Simulation summary

Calculations on Cu (copper) with DFT-PBEsol yield a unit cell dimension a of 3.578 Å, a ρ of 9.213 g/cm³ and a mean nearest-neighbour distance of 2.530 Å. When it is measured, a = 3.61 Å (cubic) and the density is 8940 kg/m³ (annealed).

Calculations on a free-standing 2D crystal of ordered Sb2Se0.5Te2.5 with DFT-PBE yield a unit cell dimension a of 4.267 Å, a unit-cell parameter b of 7.395 Å, a mean nearest-neighbour distance of 3.023 Å, a thickness excluding van der Waals radii of 7.412 Å, a shortest Se–X distance (X in the first shell) of 3.056 Å and a distance from selenium to the furthest atom in its first coordination sphere of 3.116 Å.

Calculations on TaHfW2N4 (space group Pmm2) (Pmm2 site ordering, fraction of unlike pairs = 67%) with DFT-r2SCAN yield a unit cell dimension a of 2.939 Å, a unit-cell parameter b of 5.752 Å, a length of lattice vector c of 5.060 Å, a ρ of 15.21 g/cm³ and a mean nearest-neighbour distance of 2.201 Å.

Calculations on Si2GeSn (space group R3m) (-3.6% biaxial strain in the (0001) plane) with DFT-PBEsol yield a unit cell dimension a of 3.917 Å, a length of lattice vector c of 20.54 Å, a ρ of 4.518 g/cm³, a mean nearest-neighbour distance of 2.418 Å, a shortest Sn–X distance (X in the first shell) of 2.535 Å and a distance from tin to the furthest atom in its first coordination sphere of 2.584 Å.

With DFT-PBEsol, we obtain for Al3GaO6 (space group R3) a unit cell dimension a of 4.832 Å, a length of lattice vector c of 13.12 Å, a ρ of 4.631 g/cm³ and a mean nearest-neighbour distance of 1.873 Å.

Calculations on IrCoCu4Al6 (space group P2/m) (at p = 4 GPa) with DFT-PBEsol yield a unit cell dimension a of 4.861 Å, a unit-cell parameter b of 4.662 Å, a length of lattice vector c of 6.977 Å, a ρ of 7.011 g/cm³, a mean nearest-neighbour distance of 2.460 Å and a shortest Cu–X distance (X in the first shell) of 2.321 Å.

With DFT-PBE, we obtain for Pb2NCl (space group R-3m) (at p = 1 GPa) a unit cell dimension a of 3.778 Å, a length of lattice vector c of 22.09 Å, a ρ of 8.462 g/cm³, a mean nearest-neighbour distance of 2.731 Å, a shortest Pb–X distance (X in the first shell) of 2.586 Å and a distance from lead to the furthest atom in its first coordination sphere of 2.586 Å.

Calculations on cubic cesium thallium trichloride (space group Fm-3m) with DFT (LDA) yield a unit cell dimension a of 10.81 Å, a ρ of 4.664 g/cm³, a mean nearest-neighbour distance of 2.852 Å, a shortest Cs–X distance (X in the first shell) of 3.824 Å and a distance from cesium to the furthest atom in its first coordination sphere of 3.824 Å.